DFT results

Task: estimate the r²SCAN molecular dynamics result for the recoil ejection of Cu from the surface of surface obtained by adding 13.7 O atoms per nm² to bare Cu(111) (kick along the outward normal to Cu, 4 Cu-Cu and 2 Cu-O bonds to the surface, 0.93 Å below the highest atom, 0.66 nm² cell at 0 K, one trajectory at 7.974 eV recoil).
Answer: upward displacement of the Cu atom at 97.8 fs 3.53 Å, upward displacement of the Cu atom at 121.79 fs 4.04 Å, upward displacement of the Cu atom at 148.79 fs 4.55 Å and upward displacement of the Cu atom at 175.79 fs 5.00 Å